compound  space group  case  method  remark  result  expt.
PrSnGe(041) surface  Cmcm, #63  -  r2SCAN+rVV10  -  surface energy per unit area 0.91 J/m²  -
6H-silicon carbide(11-20) surface  P63mc, #186  atoms: as cut  HSE06, as a correction to r2SCAN+rVV10  -  HSE06 ionisation potential (IP) 6.23 eV; EA (HSE06) 3.32 eV  SiC (6H, P63mc): electron affinity 3.7 eV (300 K); SiC (phase not stated): ionisation energy 6.5 eV (approximate value)
wurtz-stannite Cu2CdSiS4  -  -  DFT (r2SCAN)  -  ρ 4.30 g/cc; formation energy ΔEcp relative to the most competing phases -17 meV atom⁻¹; cohesive energy per atom 3.80 eV atom⁻¹  density 4.27 g/cm³ (orthorhombic, X-ray density)
KMgBO3  P213, #198  -  an optimally tuned hybrid  -  theoretical bandgap 8.45 eV  -
La3AsO6  Cmc21, #36  -  hybrid DFT (HSE06)  -  theoretical bandgap 4.42 eV  -
Sn5Se2I6  C2/m, #12  -  r2SCAN+rVV10  -  bulk modulus 21 GPa  -
Ga2SnTe(110) surface  I-42d, #122  -  band alignment (HSE06, as a correction to r2SCAN+rVV10)  -  CBM energy above the H⁺/H₂ level at pH 7 (HSE06) 0.23 eV; band-edge overpotential for oxygen evolution χ(O₂) at pH 7 (HSE06) -0.57 eV; lower of the HER and OER driving forces at pH 7 for the most stable facet (HSE06) -0.57 eV  -
BaLa2O4  Pnma, #62  -  DFT (r2SCAN)  -  cell volume per atom 17.9 Å³ per atom  -
hafnium diselenide  P-3m1, #164  interstitial C atom  r2SCAN+rVV10, against HSE06's band edges  -  donor ionization energy 1.10 eV; distance of the deepest charge transition level from the closer band edge 0.06 eV  -
rock-salt MgSe  Fm-3m  -  DFT (r2SCAN)  -  ρ 4.18 g/cc; formation energy ΔEcp relative to the most competing phases 11 meV atom⁻¹; cohesive energy per atom 3.58 eV atom⁻¹  density 4.2 g/cm³ (rock salt); MgSe (phase not stated): cohesive energy 662 kJ/mol (heats of formation)
B15AsSe16  Cm  -  hybrid DFT (HSE06)  -  theoretical bandgap 1.49 eV  -
Gd2Pt  Pnma, #62  -  DFT (r2SCAN)  -  ρ 10.97 g/cc; formation energy ΔEcp relative to the most competing phases 10 meV atom⁻¹; cohesive energy per atom 5.49 eV atom⁻¹; DOS at the Fermi level 0.85 per eV per atom  -
Na3SmBr6  R3, #146  neutral Sm monovacancy  r2SCAN+rVV10  4f moments left out  change in net spin moment caused by a single vacancy 1 μ_B  -
HoRh2Sn(112) surface  I4/mmm, #139  -  DFT (r2SCAN)  -  surface energy per unit area 1.15 J/m²  -
Ti3VMo  P21/m  -  DFT (r2SCAN)  -  magnetic moment per atom 0.00 μ_B/atom  -
Sn6SiO8  P63mc  -  HSEsol  -  magnetic moment per atom 0.00 μ_B/atom  -